In2AsTe (P4/mmm) by r²SCAN => K0 58 GPa
V4Mo3Al (P4/mmm) by r²SCAN => K0 213 GPa
dysprosium tantalum germanide Dy2Ta3Ge4 (P21/c) by r²SCAN => K0 147 GPa
calcium ruthenium oxide Ca2RuO4 (Pbca) by r2SCAN+rVV10 => K0 151 GPa
tantalum manganese germanide Ta2Mn3Ge (P63/mmc) by r²SCAN => K0 180 GPa
barium iron silicide BaFe2Si2 (I4/mmm) by r²SCAN => K0 53 GPa
Sr5Ge2N6 (C2/c) by r2SCAN+rVV10 => K0 85 GPa
calcium cobalt silicide CaCo2Si3 (Cmcm) by r2SCAN+rVV10 => K0 147 GPa